DD-PBE0 on HSE06 geometries predicts that a defect pair of a Ga dopant on a Zr site and a La dopant on a Zr site in monoclinic ZrO₂ (space group P2₁/c) (charge -1, spin 1/2, about C1 symmetry, nucleus: Zr with 7 O at 2.02 to 2.34 Å, 2.14 Å from the atom with the most spin) (remark: this charge is never the stable one; the isotropic part is numerically unsure by about 3 MHz; the isotropic part lacks core polarization) has a ⁹¹Zr Fermi contact term A_iso of 3.40 MHz.